With r2SCAN+D3(BJ), we obtain for monoclinic Al2S2Se (space group C2/m) an average volume per atom of 21.1 Å³/atom.

Calculations on a sheet of ScSb5Se3Te6 (space group Cm) (2 layers) with r2SCAN (remark: doubtful) yield a valence band maximum below the vacuum level of 5.17 eV.

With LDA, we obtain for Ir incorporated on the S sublattice (Ir_S) (site 2 of 3) in monoclinic titanium trisulphide (TiS3) (space group P2_1/m) (1-in-24 replacement) (remark: doubtful: the moment doesn't fit the electron count, so bands are partly filled on this k-mesh) a M_tot per cell of 0.621 μB and a largest local magnetic moment (spin contribution) of 0.252 μB.

With PBEsol, we obtain for monoclinic ZrVS4 (space group Pc) an average volume per atom of 18.2 Å³/atom.

With MACE-MPA-0 (machine-learned potential), we obtain for a neutral missing Pb atom (v_Pb) in tetragonal Zr6Pb2O (space group P4/mnc) (36-atom cell, chemical potentials of the pure elements) (remark: doubtful) a formation enthalpy of 2.72 eV.

With SevenNet-0 (machine-learned potential), we obtain for Rh2NiAl3 (space group P4/mmm) a bulk modulus of 177 GPa.

Calculations on monoclinic Ca4Zn2Cd2As3P (space group Pm) with PBEsol+D3 (remark: doubtful: it includes the strain energy of another functional's geometry) yield a heat of formation of -0.73 eV/atom.

With v2-sregTM, we obtain for tetragonal ZrIr2In (space group I4/mmm) a calculated E_gap of 0.00 eV.

Calculations on a neutral missing Br atom (v_Br) (site 2 of 2) in monoclinic Ti2HgBr4 (space group C2/m) (28-atom cell, chemical potentials of the pure elements) with PET-OMat-S+D3(BJ) (machine-learned potential) yield a formation enthalpy of 3.45 eV.

Calculations on Pd substituting for Pt (next to 3 Al and 6 Hf) in HfPtAl (space group P-62m) (1 in 9) with HSE06 yield a substitutional energy of 0.95 eV.

Calculations on a neutral missing La atom (v_La) (next to 6 Te) in cubic La4PoTe3 (space group Pm-3m) (32-atom cell, chemical potentials of the pure elements) with HSE06 (remark: doubtful: it includes the strain energy of another functional's geometry) yield a formation enthalpy of 1.61 eV.

Calculations on a neutral Pd-on-Al antisite (Pd_Al) in hexagonal YPd2Al3 (space group P6/mmm) (54-atom cell, chemical potentials of the pure elements) with r2SCAN (remark: doubtful) yield a formation enthalpy of 0.17 eV.